formula; space group; theory; average interband dielectric loss factor ε″ over the 800–2500 nm band
monoclinic La₃Sn₄Zn₄; C2/m; r2SCAN meta-GGA; 26
orthorhombic Si₆Sr; Cmcm; r2SCAN meta-GGA; 12
orthorhombic NbZn₅Zr₆; Immm; r2SCAN meta-GGA; 32
Ba2AlGe3; Pmm2; r2SCAN meta-GGA; 22
cubic F₁₂Pb₄Rb₃; Im3̄; r2SCAN meta-GGA; 0.09
hexagonal CaH₆Ni₂; P6/mmm; r2SCAN meta-GGA; 8.0
Sc2Ru3Ga3; Pmmm; r2SCAN meta-GGA; 39
Ti4NbCo5; P4/mmm; r2SCAN meta-GGA; 22
Y4RuPd2; R-3m; r2SCAN meta-GGA; 37
SrIn2Sn2; I4/mmm; r2SCAN meta-GGA; 9.8
monoclinic As₂S₃Sc₆Sn; C2/m; r2SCAN meta-GGA; 11
orthorhombic CuGaZr; Imm2; r2SCAN meta-GGA; 28
hexagonal Ga₃PtRu₂Sc₃; P6̄2m; r2SCAN meta-GGA; 49
orthorhombic Au₈MgPd₂; Immm; r2SCAN meta-GGA; 25
tetragonal As₄Cu₃La₂Pt; P4̄m2; r2SCAN meta-GGA; 23
tetragonal Mg₂Pd₅Sc; I4/mmm; r2SCAN meta-GGA; 33
monoclinic Au₅Cu₂Zn₂; C2/m; r2SCAN meta-GGA; 47
orthorhombic La₂Rh₄Sb₃; Cmce; r2SCAN meta-GGA; 32
tetragonal Ge₂Sc₂Zn; P4/mbm; r2SCAN meta-GGA; 25
Mg2NiIrGe2; Ibam; r2SCAN meta-GGA; 28
hexagonal Al₆Ge₂Ni; P6̄2m; r2SCAN meta-GGA; 48
WRh3; P63/mmc; r2SCAN meta-GGA; 38
orthorhombic Cu₂Ge₂La₃Ni₂Si₂; Immm; r2SCAN meta-GGA; 28
monoclinic Ca₂Rh₂Sn₃; C2/m; r2SCAN meta-GGA; 22
orthorhombic Au₈GeIn₂; Immm; r2SCAN meta-GGA; 63
Ti2AlC MAX phase; P63/mmc; r2SCAN meta-GGA; 23
Ca2Zn4Ga3Al; P-4m2; r2SCAN meta-GGA; 17
monoclinic Al₇Y₃Zn₄; C2/m; r2SCAN meta-GGA; 36
HfNbMn2; I4/mmm; r2SCAN meta-GGA; 31
orthorhombic CNb₃Pd; Cmcm; r2SCAN meta-GGA; 50
DyAuSn; P63mc; r2SCAN meta-GGA; 12
tetragonal Ga₄Rh₅Zr; P4/mmm; r2SCAN meta-GGA; 27